First-principles data

Formula	Space group	Case	Functional	Remark	Result
MnO₄Pd	P2₁/c	-	DFT-PBEsol	-	mean atomic volume 9.7 A^3/atom
ClISn	Pnma	-1% uniaxial strain parallel to [010]	LAK	-	computed VBM–CBM gap 2.94 eV
AgCuNi₈Sn₂	P3m1	-	MACE-MPA-0 (machine-learned potential)	-	lowest optical phonon frequency at Γ (imaginary shown as negative) 43.62 1/cm
Co₆HfSi₆TaTi	Fmm2	-	PET-OMat-S (machine-learned potential)	-	polycrystalline shear modulus in the Voigt-Reuss-Hill approximation 88.12 GPa; VRH-averaged elastic modulus E 228.7 GPa; polycrystalline Poisson's ratio ν (Hill average) 0.297; v_L (polycrystal) 6.213 km s⁻¹; polycrystalline transverse sound velocity 3.336 km s⁻¹; elastic Debye temperature θ_D 471.7 K
monoclinic FeNbO₄	P2/c	under biaxial strain of -1% in the (001) plane	DFT-r2SCAN	-	longest center-to-vertex distance in the Nb coordination polyhedron 2.149 Å; strain perpendicular to the (001) plane 0.881 %
C₁₀H₁₅N₃O₈	P1	at 4 GPa	HSE06+D3	-	longest center-to-vertex distance in the N coordination polyhedron 1.040 Å; ΔV/V_0 -13.01 %
BiIn₂Pd₆Sb	P6̄m2	in the Ni₆In₂BiSb lattice	DFT-r2SCAN	-	mean nearest-neighbor separation 2.497 Å; mean bond length between the Pd site and its 11 nearest neighbours 2.695 Å
Ru5InAl4	P4/mmm	-	DFT-r2SCAN	doubtful: it includes the strain energy of another functional's geometry	enthalpy of formation -0.55 eV per atom